Simulation summary

MoW (R-3m, no. 166) was studied in CHGNet 0.3.0 (machine-learned potential) (remark: doubtful: it relaxed to a cell whose proportions differ from the given one's by over 8%), where its relative energy vs. the Cmm2 polymorph equals 135.2 meV per atom.